## amorphous Ga-Zn-O with Ga:Zn = 1:5, O atom (neighbours Zn at 1.83 Å (which has 3 O), Zn at 1.89 Å (4 O), Zn at 1.94 Å (4 O), Zn at 2.25 Å (5 O); 2.66 Å from the defect) at interstitial H (charge 0; as H on metal; nearest metals Zn at 1.7 Å, Zn at 1.8 Å, Zn at 3.0 Å, Zn at 3.1 Å and Zn at 3.3 Å)
HSE06 on r2SCAN geometries results
remark: a learned potential made the glass; this form is never the stable one in HSE06
atomic s spin population ρs in the PAW sphere: 0.003 electrons
p contribution to the atom's net spin in its projector augmented-wave (PAW) sphere: 0.147 electrons